Computed values

Task: estimate the r²SCAN+SOC result for neutral antisite Ir on the Rh sublattice in IrRh in Pmmn, no. 59 (32-atom cell, Ir-rich) (remark: doubtful: it includes the strain energy of another functional's geometry).
Answer: formation energy E_f -0.04 eV

Task: estimate the r²SCAN result for a neutral Hg vacancy (site 1 of 2) in MgHg2Zn5S8 in P3m1 (48-atom cell, from the pure elements).
Answer: formation energy E_f 2.40 eV

Task: estimate the HSE06 result for neutral antisite Mn on the Li sublattice in LiMnPO5 in P-1, no. 2 (32-atom cell, from the pure elements).
Answer: formation energy E_f -0.25 eV

Task: estimate the r²SCAN result for a neutral Cu vacancy defect (site 3 of 3) in CoNi3Cu4 in Cmm2, no. 35 (32-atom cell, from the pure elements) (remark: doubtful).
Answer: formation energy E_f 1.44 eV

Q: What does mBEEF give for neutral antisite Nb on the W sublattice in TiNbW2Al12 in Pmmm, no. 47 (32-atom cell, from the pure elements) (remark: doubtful: it includes the strain energy of another functional's geometry)?
A: The formation energy E_f is -1.36 eV.

Task: estimate the HSE06 result for a neutral Rh-on-Yb antisite in YbRh2 in Fd-3m (24-atom cell, Yb-rich) (remark: doubtful: it includes the strain energy of another functional's geometry).
Answer: formation energy E_f 0.72 eV

Q: What does MACE-MPA-0+D3(BJ) (machine-learned potential) give for a neutral native Ba interstitial in Ba6PtS5 in C2/m, no. 12 (36-atom cell, from the pure elements)?
A: The formation energy E_f is 2.76 eV.

Q: What does N12 give for neutral antisite Zn on the Cd sublattice (site 2 of 2) in CdZnO2 in R3m, no. 160 (32-atom cell, from the pure elements) (remark: doubtful: it includes the strain energy of another functional's geometry)?
A: The formation energy E_f is -1.08 eV.

Task: estimate the r²SCAN+rVV10 result for a neutral Si vacancy defect (4-fold site) in La2Ni4GeSi3 in P-4m2, no. 115 (30-atom cell, from the pure elements).
Answer: formation energy E_f 2.09 eV

Q: What does PBEsol give for neutral antisite Ni on the Co sublattice in Rb2CoNi2S4 in Fmmm, no. 69 (36-atom cell, from the pure elements)?
A: The formation energy E_f is -0.32 eV.

Task: estimate the optB86b-vdW result for neutral H in an interstitial position in RbLiPdF6 in P312, no. 149 (27-atom cell, from the pure elements) (remark: doubtful: it includes the strain energy of another functional's geometry).
Answer: formation energy E_f -0.43 eV

Q: What does PET-OMAD-S (machine-learned potential) give for a neutral Zn vacancy defect (site 2 of 3) in Sc4AgZn5 in P4/mmm, no. 123 (40-atom cell, from the pure elements)?
A: The formation energy E_f is 1.21 eV.